{"formula": "single He atom inserted into amorphous Ti35Si22N43", "case": "mean over cells, most stable site half filled in equilibrium with ideal He gas", "xc": "DFT (r2SCAN)", "remark": "not checked against measurements; the glass itself settled at a site, which makes this unsure; a most stable site has a host atom moved to another place, and a lower one may have been missed; leaves out a cell whose lowest site has an imaginary mode; a learned potential made the glass", "log₁₀(p/bar) of the gas at 25 °C": 15.4, "log₁₀(p/bar) of the gas at 100 °C": 13.5, "log₁₀(p/bar) of the gas at 400 °C": 10.0}
{"formula": "SiH3CH3* → CH3* + SiH3* step on Si-terminated tetragonal-phase MoSi2(112) at an Cl pre-coverage of 8.1 nm⁻²", "case": "simulation cell of 1.24 nm² in the surface plane", "xc": "harmonic transition-state theory on r²SCAN+rVV10//rev-vdW-DF2", "remark": "the same calculation in rev-vdW-DF2 missed its lab check on clean surfaces' barriers; the surface itself rearranges; the layer has a lower arrangement that the search missed; the layer rearranges into a higher form than its reference, and a lower one may exist; may include a further rebuilding of the surface", "log10 of the rate constant of the forward reaction in s⁻¹ at 200 °C": -17.1, "log10 of the rate constant of the forward reaction in s⁻¹ at 300 °C": -12.2, "log10 of the rate constant of the forward reaction in s⁻¹ at 400 °C": -8.8}
{"formula": "monoclinic ZrO2", "case": "complex formed by carbon substituting for oxygen and germanium substituting for zirconium, charge -1, spin 1/2, on the O site with 4 Zr at a mean 2.21 Å, about C1 symmetry, nucleus: Zr with 6 O at 2.05 to 2.30 Å and 1 C at 2.37 Å, 2.37 Å from the atom with the most spin", "xc": "hybrid DFT (HSE06)", "remark": "this charge is never the stable one; the isotropic part is numerically unsure by about 3 MHz; the isotropic part lacks core polarization", "isotropic component of the ⁹¹Zr hyperfine tensor [MHz]": -64.4}
{"formula": "gas-phase ion-pair formation e⁻ + RhCp(NCMe) → Rh(NCMe)⁺ (rearranged) + Cp⁻ + e⁻", "case": "NCMe: acetonitrile", "xc": "ωB97M-V//ωB97X-D3(BJ)", "remark": "not checked against measurements; far from the other functionals", "thermodynamic energy threshold E_thr at 0 K [eV]": 7.62}
{"formula": "Cr adatom on a free-standing 1H-MoS2 monolayer with a single top-side S vacancy, biaxially stretched by 2%", "xc": "rev-vdW-DF2 on r²SCAN+rVV10 geometries", "remark": "the same calculation in r2SCAN+rVV10 missed its lab check", "binding energy at the most stable site, relative to the free atom (positive = bound) [eV]": 3.04, "ΔE at the most stable site, relative to an adatom on the defect-free sheet [eV]": -1.58}
{"formula": "a single Al adatom at an A step (with a square microfacet) of Ti(0001)", "xc": "RPBE", "remark": "the same calculation in r2SCAN+rVV10 missed its lab check on metal adatoms", "ΔE_ads at the bottom of the step, from the free atom (negative for exothermic adsorption) [eV]": -3.807}
{"formula": "Co", "sg": "P63/mmc", "case": "in shear on (0001) along [2-1-10], other stresses relaxed", "xc": "DFT (PBEsol)", "remark": "past the first instability in PBEsol", "τ_true(γ = 12.2%) [GPa]": 10.0, "τ_true(γ = 14%) [GPa]": 10.4, "τ_true(γ = 14.9%) [GPa]": 10.5, "τ_true(γ = 16.2%) [GPa]": 10.4, "τ_true(γ = 17.5%) [GPa]": 10.0}
{"formula": "substitutional silicon on an tantalum site in a-Ni50Ta50", "case": "avg. over sites", "xc": "RPBE on r²SCAN geometries", "remark": "not checked against measurements; a learned potential made the glass; only 2 sites gave a value", "energy of substitution with Si and Ta chemical potentials taken from the bulk elements [eV]": -0.94}
{"formula": "(110) surface of silicon with every outermost atom terminated by a single hydrogen atom", "case": "etch step (*Si)(*SiH)SiBr2 + Br2(g) → (*Si)SiBr3 + *SiHBr (Br2 breaking the Si-Si chain bond; once the site has reacted with 1 HBr), periodic slab with a lateral area of 1.25 nm²", "xc": "HSE06-D3(BJ)//r²SCAN+rVV10", "remark": "not checked against measurements; a ligand bridges two atoms, which the equation doesn't show", "reaction energy ΔEr (product relative to isolated reactants) [eV]": -0.24}
{"formula": "near-interface Ge vacancy, SiO2 on relaxed (001) Si0.25Ge0.75", "case": "z = 9.0 Å into Si0.25Ge0.75, with z = 0 at interface 2, site surrounded by 3 Ge and 1 Si nearest neighbours", "xc": "TASK", "remark": "one site in one model; a nearby site is lower; a lower state of another sort isn't counted; not converged with the cell's size; the same calculation in HSE06 missed its lab check", "ε(-1/-2) − E_VBM, Si0.25Ge0.75 [eV]": 0.40}
{"formula": "hydrogen transfer from adsorbed Ta(CH3)3(NH3)Cl2 to the N-terminated ε-TaN(10-11) surface to form adsorbed Ta(CH3)3(NH2)Cl2", "xc": "harmonic transition-state theory on RPBE//rev-vdW-DF2", "remark": "the barrier may be far too high, as the path may not begin at the reactant's lowest pose; only an estimate, as no saddle converged; further bonds break past the saddle", "log10 of the rate constant of the forward reaction in s⁻¹ at 200 °C": 0.2, "log10 of the rate constant of the forward reaction in s⁻¹ at 300 °C": 2.6, "log10 of the rate constant of the forward reaction in s⁻¹ at 400 °C": 4.3}
{"formula": "amorphous indium gallium zinc oxide with an atomic ratio of In:Ga:Zn = 2:1:3", "case": "O atom (bonded to 4 Zn at 1.88 to 1.99 Å), pristine structure from quench run 6", "xc": "HSE06 on r²SCAN geometries", "remark": "such values missed their lab check; a learned potential made the glass", "¹⁷O quadrupolar coupling constant C_Q [MHz]": 1.54}